Simulation summary

Task: estimate the PBE result for the M'-yttrium tantalate(010) surface (slab thickness = 11.1 Å).
Answer: ionisation energy 7.54 eV

When CdS (P63mc) is measured, the ionisation energy is 7.21 eV.
Q: What does revPBE give for the (11-20) surface of wurtzite CdS in P63mc (8.4 Å film)?
A: The ionisation energy is 6.11 eV.

Q: What does PBE give for a (11-20) film of GaAlP2 (about 8 Å thick ({110} on the underlying cubic axes), with Sb for the outermost P)?
A: The ionisation energy is 4.17 eV.

Experimentally, InP (F-43m) has an ionisation energy of 5.7 eV (photoemission threshold).
Task: estimate the LDA result for the wurtzite indium(III) phosphide(101̄0) surface in No. 186 (slab thickness = 7.1 Å).
Answer: ionisation energy 5.33 eV

Q: What does HSE06@PBE give for the monoclinic zirconium oxide(001) surface in No. 14 (slab thickness = 10.4 Å)?
A: The ionisation energy is 8.25 eV.

In the lab, BaS (cubic, Fm-3m) shows an ionisation energy of 4.9 eV (298 K, photoelectric threshold).
Task: estimate the HSE06 result for the NaCl-type barium sulphide(110) surface (slab thickness = 6.7 Å).
Answer: ionisation energy 3.99 eV

Q: What does HSE06 give for a 2D form of S4 Sn1 Zr1?
A: The ionisation energy is 7.26 eV.

Q: What does PBEsol give for the C1 Ge1 Si1 Sn1(112̄0) surface in No. 156 (slab thickness = 7.4 Å)?
A: The ionisation energy is 4.59 eV.

Task: estimate the PBE result for the C1 Ca1 F1 K1 O3(112̄0) surface in No. 187 (slab thickness = 12.9 Å).
Answer: ionisation energy 5.72 eV

Q: What does PBEsol give for the ordered Sn₀.₅Si₀.₅O₂(100) surface in No. 31 (slab thickness = 7.4 Å)?
A: The ionisation energy is 6.48 eV.

Q: What does PBE0@PBE give for the CuPt-ordered In₀.₅Al₀.₅P(112̄0) surface (slab thickness = 8.0 Å)?
A: The ionisation energy is 6.30 eV.

Task: estimate the PBE+D3(BJ) result for a 2D form of 1T-hafnium disulphide in No. 164 (layer count 2).
Answer: ionisation energy 6.31 eV

Task: estimate the r2SCAN result for the ordered Ge₀.₅Si₀.₅O₂(100) surface in No. 12 (slab thickness = 4.4 Å).
Answer: ionisation energy 6.69 eV

Task: estimate the TPSS result for a 2D form of boron nitride in No. 42 (layer count 2).
Answer: ionisation energy 5.71 eV

Task: estimate the r2SCAN result for the Ga2 N1 P1(112̄0) surface in No. 156 (slab thickness = 7.0 Å).
Answer: ionisation energy 5.54 eV

As measured, SrF2 (Fm-3m) has an ionisation energy of 10.96 eV (printed as work function, Fermi energy plus half the gap).
Task: estimate the PBEsol+D3(BJ) result for the cubic strontium fluoride(111) surface in No. 225 (slab thickness = 6.7 Å).
Answer: ionisation energy 7.36 eV

Q: What does PBEsol give for the (11-20) surface of CaZn2Sb2 in P-3m1 (8.8 Å film)?
A: The ionisation energy is 4.00 eV.

Task: estimate the RPBE result for the (0001) surface of Zn2Ti3O8 in R-3m (9.4 Å film).
Answer: ionisation energy 6.54 eV

Q: What does SCAN give for a (001) slab of thenardite (anhydrous sodium sulfate) in No. 70 (slab thickness = 15.4 Å)?
A: The ionisation energy is 7.40 eV.

Task: estimate the r2SCAN+rVV10 result for a 2D form of Ge1 Sb2 Se2 Te2 in No. 160 (1 ML) (remark: doubtful).
Answer: ionisation energy 5.97 eV

Task: estimate the PBEsol result for the ordered Mg₀.₇₅Zn₀.₂₅O(110) surface in No. 123 (slab thickness = 8.5 Å).
Answer: ionisation energy 4.83 eV

Task: estimate the r2SCAN result for a sheet of WMoTe4 in Cm (1 layer).
Answer: ionisation energy 4.94 eV

Q: What does PBEsol give for the (11-20) surface of Hg4ZnSeTe4 in R3m (4.5 Å film)?
A: The ionisation energy is 5.14 eV.

Experimentally, NaI (Fm-3m) has an ionisation energy of 7.3 eV (photoemission threshold).
Task: estimate the PBE result for the B1 sodium iodide(110) surface (slab thickness = 11.3 Å).
Answer: ionisation energy 5.60 eV

Task: estimate the PBE result for the (010) surface of cerussite (PbCO3) in Pnma (7.9 Å film).
Answer: ionisation energy 6.75 eV

Task: estimate the r2SCAN result for the (11-20) surface of CdZnS2 in P3m1 (3.9 Å film).
Answer: ionisation energy 6.51 eV

Q: What does r2SCAN+D3(BJ) give for the Al2 Ga1 P3(100) surface in No. 119 (slab thickness = 7.8 Å)?
A: The ionisation energy is 5.93 eV.

Experiment gives HgS (phase not stated) an ionisation energy of 5.9 eV (photoelectric threshold).
Q: What does PBEsol give for the (110) surface of β-HgS in F-43m (4.2 Å film)?
A: The ionisation energy is 5.54 eV.

Q: What does SCAN give for the anti-CdCl2-type cesium monoxide(112̄0) surface in No. 166 (slab thickness = 8.2 Å)?
A: The ionisation energy is 2.02 eV.

Q: What does revTPSS give for a (110) slab of barium telluride (approximately 10 Å thick, with Cd on the outermost Ba sites)?
A: The ionisation energy is 5.71 eV.

Q: What does r2SCAN+rVV10 give for a 2D form of Sb2 Sn1 Te4 in No. 166 (1 ML)?
A: The ionisation energy is 4.98 eV.

Task: estimate the PBE+D3 result for a (100) slab of barium hydride chloride (approximately 9 Å thick, with Sr on the outermost Ba sites).
Answer: ionisation energy 5.62 eV